Computed values

- AcIn$_2$LaSe$_4$ [P2/m]: r2SCAN+rVV10 electron DOS effective mass 0.99 m₀, effective density of states in the conduction band at 300 K 2.5e+19 cm⁻³, energy separation to the next conduction band 0.10 eV, hole effective mass m$_h$* 0.30 m₀, m$_h$* (DOS) 0.31 m₀, effective DOS N$_v$ (T = 300 K) 4.3e+18 cm⁻³
- CoO$_8$Te$_3$Zn [C2]: r2SCAN+U electron DOS effective mass 4.9 m₀, effective density of states in the conduction band at 300 K 2.8e+20 cm⁻³, CB1–CB2 separation within the CBM spin channel 0.06 eV, hole effective mass m$_h$* 9.5 m₀, m$_h$* (DOS) 6.5 m₀, effective DOS N$_v$ (T = 300 K) 4.1e+20 cm⁻³
- Br$_9$Cs$_3$Ge$_2$ [P3m1]: r2SCAN+rVV10 electron DOS effective mass 0.56 m₀, effective density of states in the conduction band at 300 K 1.1e+19 cm⁻³, energy separation to the next conduction band 2.82 eV, hole effective mass m$_h$* 1.3 m₀, m$_h$* (DOS) 2.6 m₀, effective DOS N$_v$ (T = 300 K) 1e+20 cm⁻³
- Li3BaCrN3 [R-3]: r²SCAN electron DOS effective mass 5.3 m₀, effective density of states in the conduction band at 300 K 3.1e+20 cm⁻³, CB1–CB2 separation within the CBM spin channel 0.04 eV, hole effective mass m$_h$* 2.6 m₀, m$_h$* (DOS) 2.6 m₀, effective DOS N$_v$ (T = 300 K) 1.1e+20 cm⁻³
- PdThTe2 [P3m1]: r2SCAN+rVV10 electron DOS effective mass 3.4 m₀, effective density of states in the conduction band at 300 K 1.6e+20 cm⁻³, energy separation to the next conduction band 0.77 eV, hole effective mass m$_h$* 0.90 m₀, m$_h$* (DOS) 1.2 m₀, effective DOS N$_v$ (T = 300 K) 3.5e+19 cm⁻³
- Ba$_3$BrGaS$_4$ [Pnma]: r2SCAN+rVV10 electron DOS effective mass 0.62 m₀, effective density of states in the conduction band at 300 K 1.2e+19 cm⁻³, energy separation to the next conduction band 0.14 eV, hole effective mass m$_h$* 1.8 m₀, m$_h$* (DOS) 1.9 m₀, effective DOS N$_v$ (T = 300 K) 6.8e+19 cm⁻³
- C$_{10}$H$_8$N$_8$Pt [C2/c]: r2SCAN+rVV10 electron DOS effective mass 18 m₀, effective density of states in the conduction band at 300 K 2e+21 cm⁻³, energy separation to the next conduction band 0.00 eV, hole effective mass m$_h$* 24 m₀, m$_h$* (DOS) 18 m₀, effective DOS N$_v$ (T = 300 K) 1.9e+21 cm⁻³
- KAgReCl6 [P-31c]: r2SCAN+rVV10 electron DOS effective mass 8.4 m₀, effective density of states in the conduction band at 300 K 6.1e+20 cm⁻³, CB1–CB2 separation within the CBM spin channel 0.00 eV, hole effective mass m$_h$* 9.4 m₀, m$_h$* (DOS) 8.0 m₀, effective DOS N$_v$ (T = 300 K) 5.7e+20 cm⁻³
- MnO$_6$PaY [P312]: r2SCAN+U electron DOS effective mass 13 m₀, effective density of states in the conduction band at 300 K 1.2e+21 cm⁻³, CB1–CB2 separation within the CBM spin channel 0.00 eV, hole effective mass m$_h$* 1.4 m₀, m$_h$* (DOS) 1.3 m₀, effective DOS N$_v$ (T = 300 K) 3.8e+19 cm⁻³
- K2CuIBr6 [I4/mmm]: r2SCAN+rVV10 electron DOS effective mass 1.1 m₀, effective density of states in the conduction band at 300 K 2.9e+19 cm⁻³, energy separation to the next conduction band 0.00 eV, hole effective mass m$_h$* 0.13 m₀, m$_h$* (DOS) 0.24 m₀, effective DOS N$_v$ (T = 300 K) 3e+18 cm⁻³
- Bi$_6$O$_{19}$Sr$_4$ [I23]: r²SCAN electron DOS effective mass 0.38 m₀, effective density of states in the conduction band at 300 K 6e+18 cm⁻³, energy separation to the next conduction band 1.77 eV, hole effective mass m$_h$* 35 m₀, m$_h$* (DOS) 37 m₀, effective DOS N$_v$ (T = 300 K) 5.5e+21 cm⁻³
- F$_8$Fr$_3$Te [I$\bar{4}$2m]: r²SCAN electron DOS effective mass 5.0 m₀, effective density of states in the conduction band at 300 K 2.8e+20 cm⁻³, CB1–CB2 separation within the CBM spin channel 3.83 eV, hole effective mass m$_h$* 10 m₀, m$_h$* (DOS) 12 m₀, effective DOS N$_v$ (T = 300 K) 1e+21 cm⁻³
- Ac$_2$AuIrO$_8$ [P$\bar{1}$]: r²SCAN electron DOS effective mass 2.5 m₀, effective density of states in the conduction band at 300 K 1e+20 cm⁻³, CB1–CB2 separation within the CBM spin channel 0.27 eV, hole effective mass m$_h$* 3.0 m₀, m$_h$* (DOS) 4.8 m₀, effective DOS N$_v$ (T = 300 K) 2.6e+20 cm⁻³
- AgFrPaSe$_3$ [Cmcm]: r2SCAN+rVV10 electron DOS effective mass 11 m₀, effective density of states in the conduction band at 300 K 9.1e+20 cm⁻³, CB1–CB2 separation within the CBM spin channel 0.00 eV, m$_h$* (DOS) 25 m₀, effective DOS N$_v$ (T = 300 K) 3.1e+21 cm⁻³, spacing between the uppermost valence band and the next one of like spin 0.00 eV
- Ag$_2$CdSSe$_3$Sn [Cm]: r2SCAN+rVV10 electron DOS effective mass 0.067 m₀, effective density of states in the conduction band at 300 K 4.4e+17 cm⁻³, energy separation to the next conduction band 2.20 eV, hole effective mass m$_h$* 0.57 m₀, m$_h$* (DOS) 1.0 m₀, effective DOS N$_v$ (T = 300 K) 2.6e+19 cm⁻³
- Bi$_2$IrO$_6$Sr [P2$_1$/c]: r²SCAN electron DOS effective mass 9.7 m₀, effective density of states in the conduction band at 300 K 7.6e+20 cm⁻³, CB1–CB2 separation within the CBM spin channel 0.00 eV, hole effective mass m$_h$* 2.7 m₀, m$_h$* (DOS) 3.5 m₀, effective DOS N$_v$ (T = 300 K) 1.7e+20 cm⁻³
- BaGa2SiSe6 [P1]: r2SCAN+rVV10 electron DOS effective mass 0.71 m₀, effective density of states in the conduction band at 300 K 1.5e+19 cm⁻³, energy separation to the next conduction band 0.32 eV, hole effective mass m$_h$* 1.3 m₀, m$_h$* (DOS) 3.2 m₀, effective DOS N$_v$ (T = 300 K) 1.4e+20 cm⁻³
- Cu$_6$TaTe$_8$V [P$\bar{4}$m2]: r2SCAN+rVV10 electron DOS effective mass 1.4 m₀, effective density of states in the conduction band at 300 K 4.1e+19 cm⁻³, energy separation to the next conduction band 0.03 eV, hole effective mass m$_h$* 0.56 m₀, m$_h$* (DOS) 1.2 m₀, effective DOS N$_v$ (T = 300 K) 3.2e+19 cm⁻³
- BiCmV$_2$O$_8$ [I$\bar{4}$m2]: r²SCAN electron DOS effective mass 0.97 m₀, effective density of states in the conduction band at 300 K 2.4e+19 cm⁻³, CB1–CB2 separation within the CBM spin channel 0.51 eV, absolute energy difference between the majority- and minority-spin conduction band edges 0.12 eV, hole effective mass m$_h$* 6.0 m₀, m$_h$* (DOS) 5.2 m₀
- Cs$_2$I$_5$Sb [I4mm]: r2SCAN+rVV10 electron DOS effective mass 1.7 m₀, effective density of states in the conduction band at 300 K 5.6e+19 cm⁻³, energy separation to the next conduction band 0.66 eV, hole effective mass m$_h$* 1.7 m₀, m$_h$* (DOS) 4.2 m₀, effective DOS N$_v$ (T = 300 K) 2.2e+20 cm⁻³
- KO$_5$PaV [C2/c]: r²SCAN electron DOS effective mass 2.5 m₀, effective density of states in the conduction band at 300 K 1e+20 cm⁻³, CB1–CB2 separation within the CBM spin channel 0.14 eV, absolute energy difference between the majority- and minority-spin conduction band edges 0.52 eV, hole effective mass m$_h$* 9.0 m₀, m$_h$* (DOS) 6.8 m₀
- C$_3$Lu$_2$N$_6$ [R32]: r²SCAN electron DOS effective mass 7.6 m₀, effective density of states in the conduction band at 300 K 5.2e+20 cm⁻³, energy separation to the next conduction band 0.13 eV, hole effective mass m$_h$* 1.1 m₀, m$_h$* (DOS) 2.4 m₀, effective DOS N$_v$ (T = 300 K) 9.6e+19 cm⁻³
- BiGdO$_4$ [C2/c]: r²SCAN electron DOS effective mass 0.37 m₀, effective density of states in the conduction band at 300 K 5.6e+18 cm⁻³, CB1–CB2 separation within the CBM spin channel 1.28 eV, hole effective mass m$_h$* 4.0 m₀, m$_h$* (DOS) 4.0 m₀, effective DOS N$_v$ (T = 300 K) 2e+20 cm⁻³
- Na3MoBr7 [Cm]: r2SCAN+U+rVV10 electron DOS effective mass 6.1 m₀, effective density of states in the conduction band at 300 K 3.7e+20 cm⁻³, CB1–CB2 separation within the CBM spin channel 1.45 eV, hole effective mass m$_h$* 18 m₀, m$_h$* (DOS) 13 m₀, effective DOS N$_v$ (T = 300 K) 1.1e+21 cm⁻³